Calculated properties

compound & space group & system & theory & remark & result \\
\hline
Nb$_2$PtPd & No. 123 & - & DFT-HSE06 & - & mean atomic volume 16 Å³ per atom \\
SrCa2SSe2 & Immm & -3.6% biaxial strain in the (001) plane & r2SCAN+D3(BJ) & - & mean electronic dielectric constant ε$_∞$ 4.933; isotropically averaged refractive index n(λ → ∞) 2.221 \\
In$_4$Sn$_4$BiSb$_3$ & No. 215 & - & DFT-HSE06 & doubtful & density of states within about 0.4 eV of the Fermi energy 0.418 states/eV per atom \\
HgHfCl$_6$ & No. 148 & +4.5% strain applied along the [0001] axis & DFT-r2SCAN & - & strain energy 5.876 meV atom⁻¹; tension-positive uniaxial stress 1.646 GPa \\
ZnCAs$_2$ & No. 166 & - & DFT-PBEsol & - & ΔH$_f$ 0.9 eV/atom \\
Ti$_2$Se$_3$ & No. 167 & (0001) in-plane biaxial strain of +0.5% & MACE-MPA-0 (machine-learned potential) & without LO-TO splitting & highest-frequency Γ mode without LO–TO splitting 201 1/cm \\
BaAg$_2$TiF$_8$ & No. 10 & at a pressure of 4 GPa & DFT-r2SCAN & - & computed bandgap energy 1.9 eV \\
CaMnAs & No. 129 & - & PBEsol+DMFT & - & long-time d-shell moment in the paramagnet (maximum over sites) 3.160 μB; largest unscreened (instantaneous) d-shell local moment 3.377 μB \\